Computed values

## a bilayer of H-MoSTe (S-Mo-Te from the bottom) sliding from AbA BcB to AbA CaC stacking, sites lettered from the bottom, anions in capitals
r2SCAN+rVV10 results
remark: not checked against measurements; rough, as the gap is nearly or fully closed
peak interlayer shear stress (out of AbA BcB stacking): 569 MPa